DFT results

[HSE06@PBE] GaAl3As4 in P3m1: calculated minimum vertical band gap = 1.862 eV; vs experiment: Ga0.25Al0.75As (alloy, F-43m): smallest direct gap = 2.42 eV (300 K, Schottky barrier photoresponse)
[PBE] zincblende CdS in #216: calculated minimum vertical band gap = 1.042 eV; vs experiment: band gap = 2.4 eV (zincblende, 300 K, direct)